Computed values

(110) ordered Cd0.5Zn0.5S surface (Pmc21), 10.2-Å-thick slab by HISS => E_vac − E_CBM 3.6 eV
(001) ZrHg3Se2Br6 surface (P21/c), 13.5-Å-thick slab by r2SCAN meta-GGA => E_vac − E_CBM 4.3 eV
(001) pyrite-type LiO2 surface, 9.6-Å-thick slab by r²SCAN+D4 => E_vac − E_CBM 4.7 eV
(100) inverse perovskite Ba3GeO surface (Pnma), 7.5-Å-thick slab by r2SCAN meta-GGA => E_vac − E_CBM 1.5 eV
(100) AlGa2N2P surface (Imm2), 6.8-Å-thick slab by GAM => E_vac − E_CBM 3.6 eV
LiH2N (C2/c), two-dimensional structure, 1 monolayer by DFT-LDA => E_vac − E_CBM 1.7 eV
TiPtSe4 (C2/m), sheet, 3 layers by r²SCAN+rVV10+SOC => E_vac − E_CBM 4.9 eV
(010) Sr2SiO4 surface (Fddd), 12.7-Å-thick slab by vdW-DF-cx => E_vac − E_CBM 2.0 eV
(001) RuCs4O4 surface (I4/m), 8.8-Å-thick slab by HSEsol (remark: not the ground state) => E_vac − E_CBM 1.2 eV
(100) Na2CN2 surface (C2/m), 14.2-Å-thick slab by r2SCAN meta-GGA => E_vac − E_CBM 1.3 eV
SnS2 (R-3m), two-dimensional structure, 3 ML by r²SCAN+D3(BJ) => E_vac − E_CBM 5.2 eV [lab value: SnS2 (P-3m1): electron affinity 4.16 eV (single crystal, 300 K, slight surface contamination, possible band bending, XPS and IPES)]
(010) SnPbCa2O6 surface (P21/c), 8.7-Å-thick slab by AM05 => E_vac − E_CBM 4.9 eV
Li2TeI6, Sb at the Te position (Sb_Te) in a sheet, 1 out of 7 by r2SCAN meta-GGA => E_vac − E_CBM 6.0 eV
Sb2SeTe2 (P21/m), two-dimensional structure, 1 monolayer by rVV10 => E_vac − E_CBM 4.7 eV
(111) RuMg2H6 surface (Fm-3m), 7.6-Å-thick slab by SCAN => E_vac − E_CBM 2.0 eV
PbIn2F4 (I4/mmm), two-dimensional structure, 1 monolayer by HISS+SOC => E_vac − E_CBM 2.5 eV
HgZn4STe4 (R3m), (11-20) surface, 8.5 Å film by rev-vdW-DF2 => E_vac − E_CBM 4.1 eV
Mo3W2S2Se8, vanadium at the Mo position (site 3 of 3) in a sheet, 1 out of 6 by HSE06 hybrid DFT (remark: doubtful) => E_vac − E_CBM 5.4 eV
(100) InScSr surface (P4/nmm), 12.3-Å-thick slab by rMS-RPBEl => E_vac − E_CBM 3.0 eV
(100) Cs4TeHI surface (I4mm), 5.6-Å-thick slab by HSEsol => E_vac − E_CBM 0.7 eV
(110) K2FrAs surface (Fm-3m), 5.9-Å-thick slab by DFT (PBEsol) => E_vac − E_CBM 2.0 eV
(001) aragonite CaCO3 surface (Pnma), 4.0-Å-thick slab by HSE06 hybrid DFT => E_vac − E_CBM 1.1 eV
(010) LaBrI2 surface (P21/m), 11.4-Å-thick slab by r²SCAN+D4 => E_vac − E_CBM 3.7 eV
(10-10) HfBaS3 surface (R-3c), 8.1-Å-thick slab by HSEsol => E_vac − E_CBM 3.9 eV